Computed values

Formula	Symmetry	Method	Density of states within about 0.4 eV of the Fermi level [states/eV per atom]
Ag1 Au2 Sn3	No. 167	r2SCAN	0.346